Simulation summary

According to PBEsol on HSE06 geometries, Al-site B paired with Al-site Be in AlN (charge 0, spin 1/2, about C1 symmetry, nucleus: Al with 4 N at 1.86 to 1.96 Å, 1.96 Å from the atom with the most spin) has a quadrupole coupling eQVzz/h of ²⁷Al of 6.22 MHz and a net spin on the atom (in its Voronoi cell) of 0.003 electrons. At the r2SCAN on HSE06 geometries level, Al-site C paired with O-site F in sapphire (Al2O3) (charge +1, spin 1/2, about C1 symmetry, nucleus: Al with 5 O at 1.83 to 2.13 Å and 1 F at 1.85 Å, 3.17 Å from the atom with the most spin) shows a quadrupole coupling eQVzz/h of ²⁷Al of -6.58 MHz and a net spin on the atom (in its Voronoi cell) of 0.008 electrons.